Simulation summary

Q: What does rev-vdW-DF2 give for beta-SnS [Cmcm]?
A: The longest S bond length in the first coordination shell is 2.907 Å.

Task: estimate the rev-vdW-DF2 result for Ni2OSI2 [Pmm2, No. 25].
Answer: longest S bond length in the first coordination shell 2.352 Å

Q: What does PBE+D3(BJ) give for Hf3S4Se2 [Cm, No. 8] (biaxially strained by +0.5% in the (010) plane)?
A: The longest S bond length in the first coordination shell is 2.548 Å and the out-of-plane strain normal to (010) is -0.119 %.

Task: estimate the PBEsol result for Cd4SSeTe2 [Pm, No. 6] (at p = 4 GPa).
Answer: longest S bond length in the first coordination shell 2.527 Å and (V − V0)/V0 -6.979 %

Q: What does PBE give for VTaS5 [Pm, No. 6] (at p = 0.5 GPa)?
A: The longest S bond length in the first coordination shell is 2.859 Å and the (V − V0)/V0 is -2.079 %.

Task: estimate the PBEsol result for silver sulfide [Cmcm, No. 63].
Answer: longest S bond length in the first coordination shell 2.636 Å

Task: estimate the PBEsol result for Zn3Hg2S4Se [Imm2, No. 44].
Answer: longest S bond length in the first coordination shell 2.538 Å

Q: What does r2SCAN give for HfP2S6 [Fdd2] (-0.5% biaxial strain in the (001) plane)?
A: The longest S bond length in the first coordination shell is 2.031 Å and the out-of-plane strain normal to (001) is 0.194 %.

Task: estimate the rVV10 result for SbNiS3 [C2/m, No. 12] (at p = 3 GPa).
Answer: longest S bond length in the first coordination shell 2.557 Å and (V − V0)/V0 -4.366 %

Task: estimate the PBEsol result for GaCuSSe [Cc, No. 9] (at p = 2 GPa).
Answer: longest S bond length in the first coordination shell 2.295 Å and (V − V0)/V0 -2.360 %

Task: estimate the PBE result for SnPbSSe [Pmm2, No. 25].
Answer: longest S bond length in the first coordination shell 3.391 Å

Q: What does rVV10 give for Sn4Ge4Te9S3 [P1] (-3% uniaxial strain along [100])?
A: The longest S bond length in the first coordination shell is 2.293 Å and the avg. transverse strain εT is 1.004 %.

Q: What does r2SCAN give for Zn3MgSSe3 [Pm, No. 6] (biaxially strained by +2% in the (001) plane)?
A: The longest S bond length in the first coordination shell is 2.478 Å and the out-of-plane strain normal to (001) is -2.635 %.

Q: What does r²SCAN+D3(BJ) give for ReMoS4 [C2/m, No. 12] (+1% uniaxial deformation along [001])?
A: The longest S bond length in the first coordination shell is 2.458 Å and the avg. transverse strain εT is -0.204 %.

Q: What does PBE+D3(BJ) give for SnSSe [P2/m, No. 10] (+3% uniaxial deformation along [001])?
A: The longest S bond length in the first coordination shell is 2.646 Å and the avg. transverse strain εT is -0.975 %.

Q: What does PBEsol give for copper gallium sulfide [P3m1, No. 156] (+2% biaxial (0001) strain at constant perpendicular cell length)?
A: The longest S bond length in the first coordination shell is 2.429 Å.

Q: What does rev-vdW-DF2 give for Mo3WS2Te6 [Imm2, No. 44] (-1.5% uniaxial deformation along [100])?
A: The longest S bond length in the first coordination shell is 2.445 Å and the avg. transverse strain εT is 0.316 %.

Task: estimate the PBE result for RuCS [Pmn2_1, No. 31] (biaxially strained by -3.6% in the (100) plane).
Answer: longest S bond length in the first coordination shell 1.718 Å and out-of-plane strain normal to (100) 3.049 %

Task: estimate the PBE+D3(BJ) result for MoWNb2S8 [Cm, No. 8] (-1.5% uniaxial deformation along [001]).
Answer: longest S bond length in the first coordination shell 2.454 Å and avg. transverse strain εT 0.236 %

Task: estimate the rev-vdW-DF2 result for Sn4S3Se [Imm2, No. 44] (-1% uniaxial deformation along [100]).
Answer: longest S bond length in the first coordination shell 2.936 Å and avg. transverse strain εT 0.300 %

Task: estimate the PBE+D3(BJ) result for Mo4S5Se3 [Pm, No. 6] (biaxially strained by -0.8% in the (001) plane).
Answer: longest S bond length in the first coordination shell 2.402 Å and out-of-plane strain normal to (001) 0.306 %

Task: estimate the r²SCAN+D3(BJ) result for Mo3ReS4Te4 [Pm] (at 0.5 GPa).
Answer: longest S bond length in the first coordination shell 2.601 Å and (V − V0)/V0 -1.139 %

Q: What does PBE+D3(BJ) give for W3NbS2Se6 [Cm, No. 8] (biaxially strained by +0.8% in the (001) plane)?
A: The longest S bond length in the first coordination shell is 2.453 Å and the out-of-plane strain normal to (001) is -0.304 %.

Task: estimate the rev-vdW-DF2 result for Mo3WS4Se4 [Pm, No. 6] (biaxially strained by +2% in the (001) plane).
Answer: longest S bond length in the first coordination shell 2.440 Å and out-of-plane strain normal to (001) -0.880 %